With r2SCAN, we obtain for In,Nb-codoped polar orthorhombic HfO₂ (Pca2₁) with 6.25% In and 6.25% Nb on the cation sites (0 GPa, Hf₂₈In₂Nb₂O₆₄ quasirandom supercell, single configuration) a mean static permittivity (at fixed strain) of 22.6, a static permittivity along the long axis a (at fixed strain) of 19.9, a static permittivity along b (at fixed strain) of 24.8 and a static permittivity along the polar axis c (at fixed strain) of 23.2. Calculations on a (111)-oriented SrTiO₃/CaZrO₃ perovskite superlattice (3 and 1 cation planes in turn, stress-free, space group R3, pseudocubic axes a ≤ b ≤ c, single domain at 0 K and fixed strain) with r²SCAN+rVV10 with PBEsol's Born charges and ε∞ (remark: this method missed its lab check; the cell is polar, so this may be a frozen ferroelectric's response; omits the quantum motion that keeps real SrTiO3 non-polar) yield a mean static permittivity of 72.3, a static permittivity normal to the layers of 66.2, a static permittivity along a of 71.9, a static permittivity along b of 72.5 and a static permittivity along c of 72.7. With PBEsol, we obtain for monoclinic (P21/c) HfO2 with Sc on 12.5% of the cation sites and Nb on 12.5% of the cation sites (stress-free, one quasi-random Hf24Sc4Nb4O64 cell) a mean static permittivity (at fixed strain) of 20.1, a lowest principal static permittivity (at fixed strain) of 16.2, a middle principal static permittivity (at fixed strain) of 20.8 and a highest principal static permittivity (at fixed strain) of 23.1. Calculations on Ce-doped anatase TiO₂ (1 Ce replacing Ti per 16 f.u.) (stress-free, space group C2, the ideal anatase cell's axes a ≤ b, single domain at 0 K and fixed strain) with r²SCAN+rVV10 with PBEsol's Born charges and ε∞ (remark: this method missed its lab check; the cell is polar, so this may be a frozen ferroelectric's response) yield a mean static permittivity of 61.4, a static permittivity along a of 76.0, a static permittivity along b of 76.0 and a static permittivity along c of 32.2. With HSE06, we obtain for P42/nmc-phase Hf₀.₅Zr₀.₅O₂ with 12.5% Y and 6.25% Ti cation substitution, compensated by vacancies on 3.12% of the O sites (0 GPa, Hf₁₃Zr₁₃Y₄Ti₂O₆₂ quasirandom supercell, single configuration) (remark: the same calculation in r2SCAN+rVV10 missed its lab check; the tetragonal cell is distorted, and is tetragonal only on average) a mean static permittivity (at fixed strain) of 30.9, a lowest principal static permittivity (at fixed strain) of 21.3, a middle principal static permittivity (at fixed strain) of 33.8 and a highest principal static permittivity (at fixed strain) of 37.6. Calculations on a rutile TiO₂ supercell (8 formula units) with 1 In and 1 P substituting for Ti atoms (single-domain Cm phase, lowest-energy configuration sampled, clamped at its stress-free lattice, 0 K, parent rutile axes ordered a ≤ b) with r²SCAN+rVV10 with PBEsol's Born charges and ε∞ (remark: this method missed its lab check; the cell is polar, so this may be a frozen ferroelectric's response; undoped rutile TiO2 comes out much too soft) yield a mean static permittivity of 89.2, a static permittivity along a of 100, a static permittivity along b of 100 and a static permittivity along c of 66.6. With LDA, we obtain for polar orthorhombic (Pca21) Hf0.5Zr0.5O2 with Y on 6.25% of the cation sites and compensating vacancies on 1.56% of the O sites ((001) film at 0% biaxial strain, one quasi-random Hf15Zr15Y2O63 cell) (remark: not checked against measurements) a mean static permittivity (at fixed strain) of 22.8, a static permittivity normal to the film (at fixed strain) of 24.2, a mean optical permittivity of 5.24, a static permittivity along the long axis a (at fixed strain) of 19.9, a static permittivity along b (at fixed strain) of 24.4 and a static permittivity along the polar axis c (at fixed strain) of 24.2. With r²SCAN+rVV10, we obtain for t-Hf₀.₅Zr₀.₅O₂:Lu (P42/nmc) with 6.25% Lu on the cation sublattice and 1.56% charge-compensating V_O on the O sublattice (Hf₁₅Zr₁₅Lu₂O₆₃ SQS supercell, one configuration, matched to the polar phase's (001) plane at -2% biaxial strain, own lowest-energy orientation) (remark: this method missed its lab check) a mean static permittivity (at fixed strain) of 36.1, a static permittivity normal to the film (at fixed strain, with its fourfold axis in the film's plane) of 46.4, a lowest principal static permittivity (at fixed strain) of 20.0, a middle principal static permittivity (at fixed strain) of 41.3 and a highest principal static permittivity (at fixed strain) of 47.1. Calculations on monoclinic (P21/c) ZrO2 with Sc on 6.25% of the cation sites and Nb on 6.25% of the cation sites (stress-free, one quasi-random Zr28Sc2Nb2O64 cell) with HSE06 yield a mean static permittivity (at fixed strain) of 20.1, a lowest principal static permittivity (at fixed strain) of 16.6, a middle principal static permittivity (at fixed strain) of 21.0 and a highest principal static permittivity (at fixed strain) of 22.7. Calculations on tungsten-doped tetragonal Hf₀.₅Zr₀.₅O₂ (P42/nmc), 6.25% of cation sites occupied by W, with compensating vacancies on 3.12% of cation sites (0 GPa, Zr₁₅Hf₁₄W₂O₆₄ quasirandom supercell, single configuration) with r²SCAN+rVV10 (remark: this method missed its lab check; the tetragonal cell is distorted, and is tetragonal only on average) yield a mean static permittivity (at fixed strain) of 37.7, a lowest principal static permittivity (at fixed strain) of 23.0, a middle principal static permittivity (at fixed strain) of 36.9 and a highest principal static permittivity (at fixed strain) of 53.3. Calculations on anatase TiO2 with 4 Sc for Ti and 4 Sb for Ti in 8 formula units (lowest arrangement found, stress-free, space group I-4m2, the ideal anatase cell's axes a ≤ b, single domain at 0 K and fixed strain) with PBEsol (remark: the same calculation in r2SCAN+rVV10 missed its lab check) yield a mean static permittivity of 10.4, a static permittivity along a of 11.2, a static permittivity along b of 11.2 and a static permittivity along c of 8.71. Calculations on Ce-doped polar orthorhombic ZrO₂ (Pca2₁) with Ce on 6.25% of cation sites ((001) film, -1% biaxial strain, one Zr₃₀Ce₂O₆₄ SQS) with PBEsol (remark: not checked against measurements) yield a mean static permittivity (at fixed strain) of 26.8, a static permittivity normal to the film (at fixed strain) of 29.2, a mean optical permittivity of 5.68, a static permittivity along the long axis a (at fixed strain) of 22.9, a static permittivity along b (at fixed strain) of 28.4 and a static permittivity along the polar axis c (at fixed strain) of 29.2. With HSE06, we obtain for t-Hf₀.₂₅Zr₀.₇₅O₂:Sc (P42/nmc) with 6.25% Sc on the cation sublattice and 1.56% charge-compensating V_O on the O sublattice (0 GPa, Zr₂₃Hf₇Sc₂O₆₃ quasirandom supercell, single configuration) (remark: the same calculation in r2SCAN+rVV10 missed its lab check) a mean static permittivity (at fixed strain) of 50.1, a lowest principal static permittivity (at fixed strain) of 19.3, a middle principal static permittivity (at fixed strain) of 65.4 and a highest principal static permittivity (at fixed strain) of 65.7. With r2SCAN, we obtain for monoclinic P21/c Hf₀.₅Zr₀.₅O₂ doped with 6.25% Sn on the cation sites (Hf₁₅Zr₁₅Sn₂O₆₄ SQS supercell, one configuration, matched to the polar phase's (001) plane at 0% biaxial strain, own lowest-energy orientation) (remark: not checked against measurements) a mean static permittivity (at fixed strain) of 18.8, a static permittivity normal to the film (at fixed strain, with its long axis along the film's normal and its twofold axis in the film's plane) of 15.8, a mean optical permittivity of 4.72, a lowest principal static permittivity (at fixed strain) of 15.4, a middle principal static permittivity (at fixed strain) of 20.3 and a highest principal static permittivity (at fixed strain) of 20.7. Calculations on polar o-Hf₀.₅Zr₀.₅O₂ with 6.25% of the cations replaced by Sr and 3.12% of the O sites left vacant as compensation ((111) film, +2% biaxial strain, one Hf₁₅Zr₁₅Sr₂O₆₂ SQS) with r2SCAN (remark: not checked against measurements; the polar phase is strongly distorted; linear only in small fields) yield a mean static permittivity (at fixed strain) of 31.4, a static permittivity normal to the film (at fixed strain) of 29.8, a static permittivity along the long axis a (at fixed strain) of 23.1, a static permittivity along b (at fixed strain) of 29.5 and a static permittivity along the polar axis c (at fixed strain) of 41.7. Calculations on ZrO₂ in the tetragonal P42/nmc phase with 6.25% scandium and 3.12% molybdenum substitution on the cation sublattice (0 GPa, Zr₂₉Sc₂MoO₆₄ quasirandom supercell, single configuration) with r²SCAN+rVV10 (remark: this method missed its lab check) yield a mean static permittivity (at fixed strain) of 42.7, a lowest principal static permittivity (at fixed strain) of 19.7, a middle principal static permittivity (at fixed strain) of 53.7 and a highest principal static permittivity (at fixed strain) of 54.8.